DFT results

SnCd2Ti [P4/mmm, No. 123] was studied in DFT-PBEsol (remark: without LO-TO splitting), where its highest zone-center phonon equals 208 cm⁻¹.

SrBaFr2F6 [Fm-3m, No. 225] was studied in DFT-PBEsol, where its volume equals 23.4 Å³ per atom.

Within PET-OMAD-S (machine-learned potential), ZnRhY [Cmcm, No. 63] is found to have a shear modulus (Hill average) of 39.31 GPa, a Young's modulus (Hill average) of 105.0 GPa, a Poisson's ratio (Hill average) of 0.336, a longitudinal speed of sound in a polycrystal of 4.509 km/s, a transverse speed of sound in a polycrystal of 2.242 km/s and an elastic Debye temperature of 284.7 K.

Ti2Ba3S6 [I4/mmm, No. 139] (-1% (001) biaxial strain) was studied in DFT-PBEsol, where its strain normal to the (001) plane equals 0.629 %.

TiZrSr2O6 [Pm, No. 6] was studied in DFT-r2SCAN, where its electron effective mass equals 0.68 electron masses.

Ag2GeSTe2 [P3m1, No. 156] was studied in DFT-r2SCAN, where its volume equals 22.8 Å³ per atom.

ZrSSe [P3m1, No. 156] (+3% (0001) biaxial strain) was studied in HSE12s, where its calculated smallest direct gap equals 1.950 eV.

WInN3 [R3c, No. 161] was studied in DFT-r2SCAN, where its volume equals 12.1 Å³ per atom.

Within LDA+SOC, hexagonal NiCoP is found to have a density of states within about 0.2 eV of the Fermi level of 0.675 states/eV per atom.

Within vdW-DF3-opt1, SnTi4PN2 [P-6m2, No. 187] is found to have a density of states within about 0.2 eV of the Fermi level of 0.529 states/eV per atom.

ZnAl5V2 [Cmmm, No. 65] was studied in PBEsol+DMFT, where its calculated band gap equals 0.00 eV.

Ba4Sn2SeS7 [P1] was studied in DFT-r2SCAN, where its formation energy equals -1.69 eV per atom.